First-principles data

At the DFT (LDA) level, ZrVC2 in P4/mmm shows a formation energy of -0.49 eV per atom.